DFT results

## GaBP2 [P-4m2, no. 115]
GGA-PBEsol results
Voigt–Reuss–Hill shear modulus: 83.96 GPa
VRH Young's modulus: 203.2 GPa
c11: 233.7 GPa
c12: 34.87 GPa
c13: 72.35 GPa

## BaGaSnH [P3m1, no. 156]
PET-OMAD-S (machine-learned potential) results
Voigt–Reuss–Hill shear modulus: 26.14 GPa
VRH Young's modulus: 64.27 GPa
c11: 93.39 GPa
c12: 24.30 GPa
c13: 24.80 GPa
c33: 44.00 GPa

## NbMoCSi [P3m1, no. 156]
MACE-MPA-0 (machine-learned potential) results
Voigt–Reuss–Hill shear modulus: 66.50 GPa
VRH Young's modulus: 180.6 GPa
c11: 300.1 GPa
c12: 162.8 GPa
c13: 180.8 GPa
c33: 261.0 GPa

## 3C-GaP, biaxial ε∥ = -2%, (111) plane
GGA-PBEsol results
Voigt–Reuss–Hill shear modulus: 54.09 GPa
VRH Young's modulus: 136.8 GPa
energy relative to the unstrained structure: 10.38 meV atom⁻¹
avg. in-plane stress (+ = tension): -4.088 GPa
polycrystalline Poisson's ratio ν (Hill average): 0.265
measured: unstrained GaP (F-43m): shear modulus = 56.5 GPa, Poisson's ratio = 0.31 (single crystal); unstrained GaP (zincblende, F-43m): Young's modulus = 142.9 GPa (isotropic polycrystal average)

## ScCd [Pm-3m, no. 221], fixed AgCd cell
PET-OMAD-S (machine-learned potential) results
Voigt–Reuss–Hill shear modulus: 41.76 GPa
VRH Young's modulus: 113.2 GPa
c11: 148.0 GPa
c12: 122.4 GPa
c44: 87.03 GPa
polycrystalline Poisson's ratio ν (Hill average): 0.356

## osarsite (OsAsS)
GGA-PBEsol results
Voigt–Reuss–Hill shear modulus: 123.6 GPa
VRH Young's modulus: 305.0 GPa
polycrystalline Poisson's ratio ν (Hill average): 0.234
isotropic aggregate VP: 5.923 km s⁻¹
transverse elastic wave velocity in the polycrystal: 3.490 km s⁻¹

## ordered Hf0.25Zr0.75N [P4/mmm, no. 123]
SevenNet-0 (machine-learned potential) results
Voigt–Reuss–Hill shear modulus: 99.88 GPa
VRH Young's modulus: 266.4 GPa
c11: 392.1 GPa
c12: 241.5 GPa
c13: 167.0 GPa
c33: 468.7 GPa

## Heusler TiRu2Al
PET-OMAD-S (machine-learned potential) results
Voigt–Reuss–Hill shear modulus: 96.40 GPa
VRH Young's modulus: 249.7 GPa
c11: 336.4 GPa
c12: 136.3 GPa
c44: 94.05 GPa
polycrystalline Poisson's ratio ν (Hill average): 0.295

## B1 MgSe
DFT-LDA results
Voigt–Reuss–Hill shear modulus: 47.34 GPa
VRH Young's modulus: 115.7 GPa
c11: 136.4 GPa
c12: 35.96 GPa
c44: 45.52 GPa

## AlBP2 [R3m], -1.5% biaxial strain in the (11-20) plane
GGA-PBEsol results
Voigt–Reuss–Hill shear modulus: 72.62 GPa
VRH Young's modulus: 180.8 GPa
energy relative to the unstrained structure: 6.321 meV atom⁻¹
avg. in-plane stress (+ = tension): -4.160 GPa
polycrystalline Poisson's ratio ν (Hill average): 0.245

## rock-salt ScN, at 6 GPa
PET-OMAD-S (machine-learned potential) results
Voigt–Reuss–Hill shear modulus: 178.2 GPa
VRH Young's modulus: 421.6 GPa
c11: 471.3 GPa
c12: 96.26 GPa
c44: 172.3 GPa
polycrystalline Poisson's ratio ν (Hill average): 0.182

## γ-TiAl [P4/mmm]
PET-OMAD-S (machine-learned potential) results
Voigt–Reuss–Hill shear modulus: 62.61 GPa
VRH Young's modulus: 157.2 GPa
c11: 171.3 GPa
c12: 59.10 GPa
c13: 83.79 GPa
c33: 167.8 GPa
measured: TiAl (γ, P4/mmm): shear modulus = 70.1 GPa, Young's modulus = 175 GPa

## CaCl2 [Fm-3m, no. 225]
PET-OMAD-S+D3(BJ) (machine-learned potential) results
Voigt–Reuss–Hill shear modulus: 15.48 GPa
VRH Young's modulus: 41.70 GPa
c11: 97.87 GPa
c12: 19.19 GPa
c44: 7.31 GPa
polycrystalline Poisson's ratio ν (Hill average): 0.347

## TiTaVC2 [R3m, no. 160]
PET-OMAD-S (machine-learned potential) results
Voigt–Reuss–Hill shear modulus: 116.6 GPa
VRH Young's modulus: 294.5 GPa
c11: 409.3 GPa
c12: 96.08 GPa
c13: 120.2 GPa
c33: 372.0 GPa

## Ga2AlN3 [I-4m2, no. 119]
GGA-PBEsol results
Voigt–Reuss–Hill shear modulus: 110.1 GPa
VRH Young's modulus: 277.5 GPa
c11: 376.9 GPa
c12: 53.59 GPa
c13: 151.3 GPa

## NbRuPtIr [P4mm, no. 99]
PET-MAD-S 1.6 (machine-learned potential) results
Voigt–Reuss–Hill shear modulus: 86.10 GPa
VRH Young's modulus: 230.6 GPa
c11: 438.2 GPa
c12: 98.95 GPa
c13: 174.0 GPa
c33: 382.2 GPa

## rock-salt SnTe
GGA-PBEsol results
Voigt–Reuss–Hill shear modulus: 32.10 GPa
VRH Young's modulus: 78.93 GPa
c11: 142.2 GPa
c12: 1.80 GPa
c44: 17.83 GPa
highest zone-center phonon frequency of the computed cell: 86.70 cm⁻¹
measured: shear modulus = 19.7 GPa (ultrasonic pulse echo), Young's modulus = 51.2 GPa (ultrasonic pulse echo), C11 = 112.5 GPa (298 K), C12 = 2.1 GPa (cubic, 293 K), C44 = 11.72 GPa (298 K)

## ordered Mg0.5Cd0.5Te [P3m1, no. 156]
GGA-PBEsol results
Voigt–Reuss–Hill shear modulus: 12.29 GPa
VRH Young's modulus: 33.35 GPa
c11: 56.56 GPa
c12: 32.84 GPa
c13: 26.81 GPa

## La2PTe [P4/mmm, no. 123]
GGA-PBEsol results
Voigt–Reuss–Hill shear modulus: 38.06 GPa
VRH Young's modulus: 96.91 GPa
highest zone-center phonon frequency of the computed cell: 201.1 cm⁻¹
mixing enthalpy with respect to Fm-3m LaTe and Fm-3m LaP: 42.70 meV atom⁻¹
polycrystalline Poisson's ratio ν (Hill average): 0.273
isotropic aggregate VP: 4.470 km s⁻¹

## otavite (CdCO3)
PET-OMAD-S (machine-learned potential) results
Voigt–Reuss–Hill shear modulus: 35.62 GPa
VRH Young's modulus: 95.53 GPa
c11: 186.0 GPa
c12: 97.00 GPa
c13: 75.85 GPa
c33: 98.82 GPa

## 6H-SiC
GGA-PBEsol results
Voigt–Reuss–Hill shear modulus: 186.5 GPa
VRH Young's modulus: 436.9 GPa
energy difference ΔE with respect to the zincblende phase: -1.18 meV atom⁻¹
polycrystalline Poisson's ratio ν (Hill average): 0.171
hardness (Vickers, empirical estimate): 28.16 GPa
measured: shear modulus = 183 GPa (α (mainly 6H), ceramic, pressureless sintered with B, residual graphite, density 3.163 g/cm3, ultrasonic wave speeds), Young's modulus = 410 GPa (α (mainly 6H), ceramic, 99.3% dense, sintered with 3700 ppm B, minor graphite), Poisson's ratio = 0.16 (α (mainly 6H), ceramic, hot-pressed, Al-based sintering aid, ultrasonic wave speeds), Vickers hardness = 25.6 GPa (6H with 29% 4H, ceramic, 298 K, hot pressed at 2200 C with 0.5 wt% B4C and 2 wt% C, density 3.20 g/cm3)

## BeHgS2 [P3m1]
PET-MAD-S 1.6 (machine-learned potential) results
Voigt–Reuss–Hill shear modulus: 29.35 GPa
VRH Young's modulus: 77.00 GPa
c11: 93.01 GPa
c12: 45.40 GPa
c13: 44.52 GPa
c33: 182.8 GPa

## NbWSi4 [Cmmm, no. 65]
PET-OMat-S (machine-learned potential) results
Voigt–Reuss–Hill shear modulus: 137.7 GPa
VRH Young's modulus: 332.6 GPa
polycrystalline Poisson's ratio ν (Hill average): 0.208
isotropic aggregate VP: 7.019 km s⁻¹
transverse elastic wave velocity in the polycrystal: 4.264 km s⁻¹
ΘD (elastic): 579.0 K

## 4H-Au [P63/mmc, no. 194]
EAM (force field) results
Voigt–Reuss–Hill shear modulus: 27.98 GPa
VRH Young's modulus: 79.48 GPa
c11: 210.0 GPa
c12: 155.7 GPa
c13: 135.4 GPa
c33: 223.8 GPa
measured: Au (Fm-3m): shear modulus = 28 GPa (hard), Young's modulus = 78.5 GPa (300 K)